{"compound": "2H-tungsten disulphide", "system": "gold on the tungsten site (AuW)", "method": "r2SCAN+rVV10", "nearest-neighbor Au-S distance (charge state +1) [Å]": 2.35, "off-centre displacement of the Au atom at charge +1 [Å]": 0.49, "nearest-neighbor Au-S distance (charge state -1) [Å]": 2.37, "off-centre displacement of the Au atom at charge -1 [Å]": 0.62}
{"compound": "bare Al(111)", "system": "reaction MoCl4* → MoCl3* + Cl* (further dissociation; following MoCl5 → MoCl4* + Cl*; the grafted Mo is bonded to four Al of the surface), 1.10 nm² cell", "method": "RPBE//r2SCAN+rVV10", "remark": "not checked against measurements; a higher saddle may lie on the way; other bonds change too; the saddle covers only part of the step; the saddle may be that of another motion", "Ea [eV]": 0.45, "activation energy of the reverse reaction [eV]": 0.09}
{"compound": "magnesium-doped Hf0.5Zr0.5O2 in the polar Pca2_1 phase, Mg on 3.12% of cation sites with compensating V_O on 1.56% of O sites", "system": "(001) film, 0% biaxial strain, one Zr16Hf15MgO63 SQS", "method": "r2SCAN+rVV10", "effective coordination number around Mg": 5.5, "average bond distance of Mg to its bonded neighbors [Å]": 2.106, "effective coordination number around Hf": 6.7, "average bond distance of Hf to its bonded neighbors [Å]": 2.128, "effective coordination number around Zr": 6.7, "average bond distance of Zr to its bonded neighbors [Å]": 2.143}
{"compound": "BPSG (Si28B6P4O75 model, Si:B:P = 14:3:2)", "system": "one Ne atom, at one cell's bottleneck, in a ring of 5 Si, 3 B, 1 P and 9 O atoms, centred 1.92 Å from the nearest atom of the undisturbed glass, closest contact Ne to B 2.30 Å", "method": "PBE0-D3(BJ) on r2SCAN+rVV10 geometries", "remark": "not checked against measurements; the glass is a bond-switching model; the top is approximate, as no saddle converged", "activation energy of permeability (peak of the lowest-barrier path across the glass, gas-phase reference) [eV]": 0.71, "diffusion energy barrier ΔE_diff (top of the easiest pathway through the glass, with the lowest-energy site as zero) [eV]": 0.81}
{"compound": "gas-phase ion-pair formation e⁻ + AlMe(OMe) → AlMe⁺ + OCH3⁻ + e⁻", "method": "CCSD(T)//ωB97X-D3(BJ)", "remark": "not checked against measurements", "minimum energy thermochemically required for the reaction at 0 K [eV]": 9.69}
{"compound": "W", "space_group": "Im-3m", "system": "S migration by the interstitial mechanism", "method": "RPBE on rescaled r2SCAN geometries", "remark": "not checked against measurements; the barrier differs much at the rougher settings that chose the path", "Em (3D diffusion, without ZPE) [eV]": 0.19, "migration energy Em for three-dimensional diffusion including r2SCAN ZPE [eV]": 0.17}
{"compound": "Si(100)-(2×1):Br with one Br per dimer atom", "system": "etch step (*Si)2(*SiBr)SiBr + HCl(g) → (*Si)2SiBrCl + *SiHBr (HCl breaking the Si-Si dimer bond), 1.18 nm² supercell", "method": "r2SCAN+rVV10", "length of the newly formed Si–Cl bond in the product [Å]": 2.07, "length of the newly formed Si–H bond in the product [Å]": 1.51}
{"compound": "hydroxylated monoclinic ZrO2(-111) facet bearing 4.5 bridging OH groups per square nanometer", "system": "reaction [C4H10O3P]H* + Hf(NMe2)4 → [C4H10O3P]Hf(NMe2)3* + HNMe2 (Hf(NMe2)4 = tetrakis(dimethylamido)hafnium) at a full inhibitor layer of butylphosphonic acid (bound by BuPO3H2 + OH* → PC4H10O3* + H2O; 4.5 per nm²), less one molecule per cell,, 10 Pa gas pressure, 1.33 nm² cell", "method": "transition-state theory on r2SCAN+rVV10", "remark": "not checked against measurements; a chelated product may be lower; from a constrained structure, not a true saddle; the reference layer relaxed to a lower form; the top may be a constrained point on the way into the layer; with estimated vibrations", "log10(k_−1/s⁻¹) for the reverse step at 250 °C": 1.4}
{"compound": "the aqueous reaction H2O + GeH(GeH3)(SiH3)2 → GeH(OH)(GeH3)(SiH3) + SiH4", "system": "undissociated molecules at 1 mol/L in pure water, no explicit solvent", "method": "LC-ωPBE-D3(BJ)/SMD//B3LYP-D4", "remark": "checked against only a few measurements", "reaction Gibbs energy ΔrG at 25 °C [kJ/mol]": 13.7}
{"compound": "amorphous Ga-Zn-O with Ga:Zn = 2:1", "system": "Ga atom (neighbours O at 1.82, 1.86 and 1.86 Å; H at 1.68 Å; nearest metal Zn at 2.91 Å; 1.68 Å from the defect) at an O vacancy holding one H (charge -1; as H on metal; the missing O was bonded to 3 Ga; nearest metals Ga at 1.9 Å, Ga at 1.9 Å, Ga at 2.3 Å, Zn at 3.2 Å and Ga at 3.3 Å)", "method": "LAK on r2SCAN geometries", "remark": "such values missed their lab check; a learned potential made the glass; metals trap two of the electrons, and in HSE06 such forms are almost never as stable as charge +1; the sign means little, as η is near 1", "nuclear quadrupole coupling constant C_Q of ⁷¹Ga [MHz]": 17.0, "quadrupole asymmetry parameter η": 1}
{"compound": "a-In–Ga–Zn–O with cation ratio In:Ga:Zn = 5:1:6", "system": "Ga atom (neighbours O at 1.83, 1.86 and 1.88 Å; H at 1.57 Å; nearest metal In at 3.05 Å; 1.57 Å from the defect) at an O vacancy holding one H (charge -1; as H on metal; the missing O was bonded to 1 In, 1 Ga and 1 Zn; nearest metals In at 1.7 Å, In at 2.0 Å, In at 2.3 Å, Zn at 2.3 Å and Zn at 3.7 Å)", "method": "DFT-r2SCAN", "remark": "such values missed their lab check; a learned potential made the glass; the structure isn't a minimum in HSE06; metals trap two of the electrons, and in HSE06 such forms are almost never as stable as charge +1", "nuclear quadrupole coupling constant C_Q of ⁷¹Ga [MHz]": -17.6, "quadrupole asymmetry parameter η": 0.53}
{"compound": "interstitial O2 in amorphous In-Zn-O (In:Zn = 1:1)", "system": "cavity-adjacent position occupied in the 0 charge state by spin-triplet O2, both O atoms uncoordinated by metal", "method": "DD-PBE0", "remark": "a learned potential made the glass; not checked against measurements, and a related check on crystals missed; one site in one model", "transition level (0/−2) below Ec [eV]": 1.31, "acceptor level (0/−1) below Ec [eV]": 2.37, "double acceptor level (−1/−2) below Ec [eV]": 0.25}
{"compound": "amorphous InGaZnO4 of low density (5.24 g/cm³)", "system": "O atom (bonded to 3 In at 2.06 to 2.13 Å), defect-free, quenched sample 3", "method": "HSE06 on r2SCAN geometries", "remark": "such values missed their lab check; a learned potential made the glass; the sign means little, as η is near 1", "¹⁷O C_Q [MHz]": 5.24}
{"compound": "conversion of adsorbed H2O and adsorbed iodine into adsorbed HI and adsorbed OH on Al/Rh-terminated RhAl(110)", "method": "harmonic transition-state theory on RPBE//rev-vdW-DF2", "log10(kf/s⁻¹) at 200 °C, per site at unit coverages": -1.0, "log10(kf/s⁻¹) at 300 °C, per site at unit coverages": 1.3, "log10(kf/s⁻¹) at 400 °C, per site at unit coverages": 3.0, "log10 of the reverse reaction rate per site in s⁻¹ at unit coverages and 300 °C": 12.4}
{"compound": "Cl atom transfer from adsorbed SiClCH3 to the Si-terminated (112) surface of tetragonal MoSi2, leaving SiCH3*", "method": "r2SCAN+rVV10//rev-vdW-DF2", "remark": "the same calculation in rev-vdW-DF2 missed its lab check", "Ea from the adsorbed reactant [eV]": 0.37}
{"compound": "MgO (magnesia)", "system": "nitrogen on the oxygen site (NO), charge-state-specific ground-state geometry", "method": "DD-r2SCAN", "remark": "not checked against measurements", "donor level (+1/0) above Ev [eV]": 2.11, "linear pressure coefficient of ε(+1/0) − E_VBM [meV/GPa]": -9, "pressure coefficient of the energy separation from the (+1/0) level up to the CBM [meV/GPa]": 74}
{"compound": "the gas-phase oxidative addition Rh(C2H4)Cp + H2 → RhH2(C2H4)Cp", "method": "ωB97M-V//ωB97X-D3(BJ)", "remark": "this method missed its lab check on transition metals' reaction enthalpies", "enthalpy change of the reaction at 298 K [kJ/mol]": -110.3, "ΔG of reaction at 100 °C and 1 bar [kJ/mol]": -64.3, "ΔG of reaction at 200 °C and 1 bar [kJ/mol]": -51.4, "ΔG of reaction at 300 °C and 1 bar [kJ/mol]": -38.3, "ΔG of reaction at 400 °C and 1 bar [kJ/mol]": -25.2}
{"compound": "alpha-aluminium oxide", "system": "hydrogen–silicon complex (H_i–Si_Al), charge +1, spin 1/2, about C1 symmetry, nucleus: O with 4 Al at 1.84 to 1.98 Å and 1 H at 2.03 Å, 2.03 Å from the atom with the most spin", "method": "r2SCAN on HSE06 geometries", "remark": "this charge is never the stable one; in a test radical the isotropic part was over 25% off the all-electron value", "¹⁷O A_iso [MHz]": -40.8, "anisotropic ¹⁷O hyperfine coupling constant b (A∥ = a + 2b) [MHz]": -9.35}
{"compound": "wurtzite AlN with 4.17% B on the cation sublattice", "system": "fully relaxed, single Al46B2N48 SQS", "method": "r2SCAN+rVV10", "remark": "this method missed its lab check", "thickness coupling coefficient kt² [%]": 6.2}
{"compound": "e + Rh(PF3)3 → PF3 + Rh(PF3)2+ + 2e (dissociative ionization, gas phase)", "method": "B2GP-PLYP-D3(BJ)//ωB97X-D3(BJ)", "remark": "not checked against measurements", "minimum energy thermochemically required for the reaction at 0 K [eV]": 9.01}
{"compound": "dissociative attachment process e + ReO3 → O⁻ + ReO2 in the gas phase", "method": "PBE0-D3(BJ)//ωB97X-D3(BJ)", "remark": "not checked against measurements", "minimum energy thermochemically required for the reaction at 0 K [eV]": 5.02}
{"compound": "amorphous In-Ga-Zn oxide (In:Ga:Zn = 4:2:3)", "system": "Zn atom (bonded to 4 O; 3.21 Å from the defect) at an O vacancy holding two H (charge 0; as two H on metals; the missing O was bonded to 4 In; nearest metals In at 2.1 Å, In at 2.2 Å, In at 2.6 Å, In at 2.6 Å and In at 3.3 Å)", "method": "HSE06 on r2SCAN geometries", "remark": "such values missed their lab check; a learned potential made the glass", "⁶⁷Zn quadrupolar coupling constant C_Q [MHz]": -23.8}
{"compound": "TaN (tantalum mononitride)", "space_group": "#187", "system": "dissolved W, rich limits from the elemental reference phases or the onset of spontaneous vacancy formation, neglecting secondary compound phases", "method": "DFT-r2SCAN", "remark": "not checked against measurements", "activation energy for interstitial diffusion at equilibrium under Ta-rich conditions, referenced to the most stable site [eV]": 14.75, "activation energy for interstitial diffusion at equilibrium under N-rich conditions, referenced to the most stable site [eV]": 17.41}
{"compound": "ZnSe (zinc(II) selenide)", "system": "nitrogen interstitial (N_i)", "method": "DFT-HSE06", "remark": "a lower state may be missing; this method missed its lab check on levels", "ZPL energy for electron capture by the +1 charge state [eV]": 1.77, "Franck-Condon shift dFC for capture of an electron by a center of charge +1 [eV]": 0.57, "average phonon energy for electron capture in charge state +1 [meV]": 55, "classical energy barrier to non-radiative electron capture by the defect in charge state +1 [eV]": 0.63, "PL band maximum ħω_max for radiative capture of a CBM electron in charge state +1 [eV]": 1.20, "PL band width W(300 K) for electron capture by the +1 state [eV]": 0.47}
{"compound": "the aqueous cleavage of the Si-O bond of Si(OH)3-OH by water", "system": "3 further explicit waters, in pure water, associative path", "method": "PBE0-D3(BJ)/SMD//B3LYP-D4", "remark": "this method missed its lab check", "Δ‡G at 25 °C (greatest increase from the reactants or any preceding local minimum) [kJ/mol]": 88.0, "per-bond log10 TST rate (rate in s⁻¹) in water alone at T = 25 °C": -2.6}
{"compound": "surface step Cu(CH3)* + H* → Cu* + CH4* on the Cu(111) surface", "method": "rev-vdW-DF2", "remark": "this method puts whole depositions too far uphill", "energy of reaction with all species adsorbed separately [eV]": -0.57}
{"compound": "GaAs (gallium(III) arsenide)", "system": "vacancy on the gallium sublattice (VGa), charge -1, spin 1, about C3v symmetry, nucleus: As with 3 Ga at 2.44 to 2.46 Å, with the most spin, mean of 3 alike", "method": "DFT-HSE06", "remark": "probably depends on the cell's size; the isotropic part lacks core polarization; in a test radical the isotropic part was over 25% off the all-electron value", "smallest-magnitude principal value of the ⁷⁵As hyperfine tensor [MHz]": 142, "intermediate-magnitude principal value of the ⁷⁵As hyperfine tensor [MHz]": 146, "⁷⁵As A-tensor principal value A3 (ordered by increasing magnitude) [MHz]": 325}
{"compound": "adlayer of cod on Al-terminated θ-CuAl2(001)", "system": "1.46 nm² cell, cod: 1,5-cyclooctadiene", "method": "RPBE//rev-vdW-DF2", "remark": "not checked against measurements; lies above a mixture of thinner and denser layers in rev-vdW-DF2", "mean adsorption energy per adsorbate at 1.4 per nm² (negative values mean binding) [eV]": -0.20, "mean adsorption energy per adsorbate at 2.1 per nm² (negative values mean binding) [eV]": -0.15}
{"compound": "Ti(CH3NCH2)(N(CH3)2)2Cp adsorbed on Al-terminated Al3Ti(110)", "method": "rev-vdW-DF2", "nearest surface Al distance from adsorbate C [Å]": 2.08, "nearest surface Al distance from adsorbate N [Å]": 2.05, "longest Ti–C bond in the adsorbed species [Å]": 2.45, "d(Ti–H) in the adsorbate [Å]": 2.06, "longest Ti–N bond in the adsorbed species [Å]": 2.27, "longest C–N bond in the adsorbed species [Å]": 1.48}
{"compound": "surface species SiI3N(C(CH3)(NCH3))(CH3) on Si-terminated NiSi2(111)", "method": "rev-vdW-DF2", "remark": "a lower, chelated state may have been missed", "nearest surface Si distance from adsorbate N [Å]": 1.94, "longest C–N bond in the adsorbed species [Å]": 1.48, "r(C–C) within the adsorbate [Å]": 1.50, "d(N–Si) in the adsorbate [Å]": 1.81, "longest Si–I bond in the adsorbed species [Å]": 2.48}
{"compound": "F atom transfer from adsorbed SiH2F to the Si-terminated (112) surface of tetragonal WSi2, leaving SiH2*", "method": "r2SCAN+rVV10//rev-vdW-DF2", "remark": "the same calculation in rev-vdW-DF2 missed its lab check", "Ea from the adsorbed reactant [eV]": 0.77}
{"compound": "MoO2F2 adsorbed on Mo(321)", "method": "optB88-vdW//rev-vdW-DF2", "remark": "the same calculation in rev-vdW-DF2 missed its lab check on binding energies; some starts fell apart, so it may be short-lived", "harmonic-oscillator adsorption free energy at 10 Pa, 200 °C [eV]": -3.74, "harmonic-oscillator adsorption free energy at 10 Pa, 300 °C [eV]": -3.44, "harmonic-oscillator adsorption free energy at 10 Pa, 400 °C [eV]": -3.16}